According to DFT (PBEsol), rock-salt silver(I) chloride (space group Fm-3m) (biaxially strained by +1.5% in the (110) plane) has a softest optical mode frequency at q = 0 (negative if unstable) of 96.03 cm⁻¹, a mean high-frequency relative permittivity of 5.448 and an orientationally averaged refractive index in the long-wavelength limit of 2.334. In the lab, unstrained AgCl (Fm-3m) shows a refractive index of 2.0638 (at 600 nm, 297.05 K). In the lab, unstrained AgCl (NaCl type, Fm-3m) shows an electronic permittivity of 4.04. According to PET-OMAD-S (machine-learned potential), ZrHf2MoSi8 (space group C222) has a softest optical mode frequency at q = 0 (negative if unstable) of 122.4 cm⁻¹. According to DFT (PBE), Na4B2O5 (space group C2/c) (biaxially strained by +2% in the (100) plane) has a softest optical mode frequency at q = 0 (negative if unstable) of 72.83 cm⁻¹, a mean high-frequency relative permittivity of 2.423 and an orientationally averaged refractive index in the long-wavelength limit of 1.557. At the PET-MAD-S 1.6 (machine-learned potential) level, zinc metagermanate ilmenite shows a softest optical mode frequency at q = 0 (negative if unstable) of 133.1 cm⁻¹. According to PET-MAD-S 1.6 (machine-learned potential), Al3GaO6 (space group Cm) has a softest optical mode frequency at q = 0 (negative if unstable) of 159.9 cm⁻¹. According to DFT (PBE), HgMgSeTe (space group Pmm2) has a softest optical mode frequency at q = 0 (negative if unstable) of 28.91 cm⁻¹. According to MACE-MPA-0 (machine-learned potential), Ti2Si3C5 (space group R3m) has a softest optical mode frequency at q = 0 (negative if unstable) of 84.98 cm⁻¹. According to EAM (force field), Fe3Pt2Pd3Ag4 (space group P2/m) (remark: not the ground state) has a softest optical mode frequency at q = 0 (negative if unstable) of 58.02 cm⁻¹. According to optB88-vdW, cooperite (platinum monosulfide) (biaxially strained by -2% in the (001) plane) has a softest optical mode frequency at q = 0 (negative if unstable) of 101.4 cm⁻¹. According to MACE-MPA-0 (machine-learned potential), BaSr2Hf3O9 (space group Cmmm) has a softest optical mode frequency at q = 0 (negative if unstable) of -68.66 cm⁻¹. According to DFT (PBEsol), fluorite-type magnesium fluoride has a softest optical mode frequency at q = 0 (negative if unstable) of 258.0 cm⁻¹, a mean high-frequency relative permittivity of 2.121, an orientationally averaged refractive index in the long-wavelength limit of 1.456 and a linear birefringence (e-ray index minus o-ray index) of 0.000. In experiments on MgF2 (P42/mnm), the refractive index is 1.38 (at 500 nm) and the size of the birefringence is 0.012 (single crystal, at 589.3 nm). In experiments on MgF2 (rutile, P42/mnm), the electronic permittivity is 1.91. According to GFN1-xTB (tight binding), ordered W0.5Mo0.5Se2 (space group P-6m2) (remark: doubtful: it relaxed to a cell whose proportions differ from the given one's by over 8%) has a softest optical mode frequency at q = 0 (negative if unstable) of 20.28 cm⁻¹. At the SevenNet-0 (machine-learned potential) level, SnGeSiO6 (space group Cc) shows a softest optical mode frequency at q = 0 (negative if unstable) of 83.94 cm⁻¹. According to PET-OMat-S (machine-learned potential), ZnZr2NiIn (space group Cmmm) has a softest optical mode frequency at q = 0 (negative if unstable) of 82.05 cm⁻¹. At the DFT (PBEsol) level, cubic cesium silver antimony chloride shows a softest optical mode frequency at q = 0 (negative if unstable) of 18.58 cm⁻¹, a mean high-frequency relative permittivity of 4.845, an orientationally averaged refractive index in the long-wavelength limit of 2.201 and a linear birefringence (e-ray index minus o-ray index) of 0.000. According to rigid-ion Morse (force field), SrNiSi2O6 (space group C2/c) has a softest optical mode frequency at q = 0 (negative if unstable) of 84.88 cm⁻¹. According to DFT (PBEsol), A-lanthana (biaxially strained by -0.75% in the (10-10) plane) has a softest optical mode frequency at q = 0 (negative if unstable) of 105.0 cm⁻¹, a mean high-frequency relative permittivity of 4.888 and an orientationally averaged refractive index in the long-wavelength limit of 2.211. In experiments on unstrained La2O3 (P-3m1), the electronic permittivity is 4 (refractive index squared) and the refractive index is 1.89 (at 2000 nm). According to DFT (PBEsol), LiSb2 (space group Cmcm) has a softest optical mode frequency at q = 0 (negative if unstable) of -25.16 cm⁻¹. At the DFT (PBE) level, CdAl (space group R-3m) (same cell size and shape as MgAl) shows a softest optical mode frequency at q = 0 (negative if unstable) of 83.24 cm⁻¹. At the RPBE level, YGaO3 (space group P3m1) (remark: doubtful: it relaxed to a cell whose proportions differ from the given one's by over 8%) shows a softest optical mode frequency at q = 0 (negative if unstable) of 75.17 cm⁻¹. According to GFN1-xTB (tight binding), Co3PtSi4 (space group R3) has a softest optical mode frequency at q = 0 (negative if unstable) of 92.57 cm⁻¹. At the CHGNet 0.3.0 (machine-learned potential) level, ordered Sn0.125Si0.875 (space group R3) (same cell size and shape as GeSi7) shows a softest optical mode frequency at q = 0 (negative if unstable) of 79.98 cm⁻¹. At the PBE+D3(BJ) level, copper iodide (CuI) (space group P4/nmm) ([110] axis strained uniaxially by +1%) shows a softest optical mode frequency at q = 0 (negative if unstable) of 17.78 cm⁻¹. According to GFN1-xTB (tight binding), NbWS4 (space group P-6m2) (biaxially strained by -0.5% in the (0001) plane) has a softest optical mode frequency at q = 0 (negative if unstable) of 13.30 cm⁻¹.